γ-lithium metaborate, point defect Gd_{Li}, in the growth environment that most promotes this defect
functional: r²SCAN with HSE06 band edges
midgap formation energy: 4.46 eV